First-principles data

| formula | symmetry | system | theory | remark | result |
|---|---|---|---|---|---|
| (010)-oriented orthorhombic MgMnZn6 surface | Amm2 | 8.3 Å film | DFT (PBEsol) | - | magnetization M 0.3 Bohr magnetons per atom |
| monoclinic PdPt3Si8 | C2/m | - | HISS | - | calculated energy gap 0.0 eV |
| trigonal Au2Cu3InSn6 | P-3m1 | neutral Cu on the Sn site (site 1 of 3), 36-atom cell | DFT (PBEsol) | - | mean density of states in a window of roughly ±0.4 eV centred on EF 0.383 states/eV per atom |
| (110)-oriented tetragonal Mg3Sc4Rh surface | P4/mmm | 6.9 Å film | r2SCAN+D3(BJ)-ATM | - | WF 3.5 eV |
| (11-20)-oriented hexagonal La2PtSe surface | P63/mmc | 6.2 Å film | r2SCAN meta-GGA | - | surface energy σ 0.9 J/m^2 |
| trigonal TiTaW2 | P-3m1 | neutral vacancy on the W sublattice (next to 4 Ti and 4 W), 36-atom cell, from the pure elements | rev-vdW-DF2 | doubtful: it includes the strain energy of another functional's geometry | E_f 3.7 eV |
| NbMo2Al8 | - | slab cut parallel to the (100) plane, about 14 Å thick (on the ordered crystal's own axes), with Co for the outermost Al | DFT (PBEsol) | - | WF 4.6 eV |
| tetragonal Ca2Au3InGa4 | P-4m2 | Tl incorporated on the In sublattice, 1 in 4 | HSE06 hybrid DFT | - | substitution energy E_sub 0.6 eV |
| (100)-oriented orthorhombic BiInSe3 surface | Pnma | 4.9 Å film | WC | - | ionisation energy 5.6 eV |
| (110)-oriented orthorhombic SrScCuSeTe2 surface | Cmcm | 7.9 Å film | HSE06 hybrid DFT | - | ionisation energy 5.2 eV |
| (11-20)-oriented trigonal GaAl3As2Sb2 surface | P3m1 | 4.2 Å film | HSE06 hybrid DFT | - | avg. NN distance rNN 2.455 Å; separation of the film's two opposite outermost atomic planes 2.888 Å; minimum interatomic distance 2.397 Å |
| monoclinic Sn2PbCd2S5 | C2/m | - | HSE06 hybrid DFT | - | volume per atom 23 Å³/atom |